DFT results

Q: What does rigid-ion Morse (force field) give for MgZrO3 (Amm2) (remark: doubtful: it relaxed to a cell whose proportions differ from the given one's by over 8%; without LO-TO splitting)?
A: The top optical phonon is 950 cm-1.

Q: What does r²SCAN give for Hf₃ZrNb₂N₆ (P3m1)?
A: The computed band gap is 0.0 eV.